Computed values

Calculations on Bi₂CaS₄ (space group R-3m) with LDA yield a calculated band gap of 0.89 eV. Calculations on NiPtCo₂Mo₂ (space group P4/mmm) with PBEsol yield a density of states within about 0.2 eV of the Fermi level of 0.950 states/eV per atom.